DFT results

Cu5O2(PO4)2 (P-1)
functional: derived from displacements and Berry phases for the dielectric response (r2SCAN+U)
frequency of the softest polar mode: 85 cm-1

Ruddlesden-Popper Mn₂Sr₃O₇
functional: derived from displacements and Berry phases for the dielectric response (r2SCAN)
frequency of the softest polar mode: 185 cm-1

Al2VO5 (C2/c)
functional: derived from displacements and Berry phases for the dielectric response (r2SCAN)
frequency of the softest polar mode: 198 cm-1

copper chromium oxide (CuCrO₄) (Cmcm, #63)
functional: derived from displacements and Berry phases for the dielectric response (r2SCAN+U)
frequency of the softest polar mode: 103 cm-1

aluminum chromium vanadium oxide (AlCrV₂O₈) (C2/m, #12)
functional: derived from displacements and Berry phases for the dielectric response (r2SCAN+U)
frequency of the softest polar mode: 246 cm-1

columbite-type NiV2O6 (Pbcn)
functional: derived from displacements and Berry phases for the dielectric response (r2SCAN+U)
frequency of the softest polar mode: 121 cm-1

La6O6(O2)5 (C2/m)
functional: derived from displacements and Berry phases for the dielectric response (r2SCAN+rVV10)
frequency of the softest polar mode: 45 cm-1

SnTi₂Cu₃Na₆O₁₂ (C2/m, #12)
functional: derived from displacements and Berry phases for the dielectric response (r2SCAN)
frequency of the softest polar mode: 121 cm-1

chromium tungsten oxide (CrWO₅) (P4/n, #85)
functional: derived from displacements and Berry phases for the dielectric response (r2SCAN+U)
frequency of the softest polar mode: 178 cm-1